crystal, functional, Si-H distance in the transition state (breaking bond) [Å], magnitude of the transition state's imaginary frequency (rigid slab) [cm-1], net Bader charge on the adsorbate in the transition state [e], zero-point correction to the forward barrier [eV]
the reaction SiH2N(C(CH3)(NCH3))(CH3)* → SiHN(C(CH3)(NCH3))(CH3)* + H* on Si-terminated MnP-type RhSi(011) (axes b < a < c), rev-vdW-DF2, 3.51, 480, -0.34, -0.04